Simulation summary

With PBEsol ΔSCF on r2SCAN+rVV10 geometries, we obtain for a surface Ru atom (bonded to 9 Ru, and to S of the adsorbate; level with the adsorbate-free surface's top heavy atom; one of 2 alike) beside the adsorbed product of the step EtSH → SEt* + H* (EtSH dissociates at a bond to H) on clean Ru(0001) (surface coverage 0.99 nm⁻²) (remark: its lab check passed, but had no case like this; the product may have lower forms) a core-level Ru 3d5/2 binding energy (from the Fermi level, calibrated to one measured line) of 279.73 eV and a core-level Ru 3d5/2 binding-energy shift (relative to the substrate's own line) of -0.26 eV.